DFT results

[TPSS] CdInAlO₄, 2D form (remark: doubtful: it includes the strain energy of another functional's geometry): formation energy per atom = -1.70 eV atom⁻¹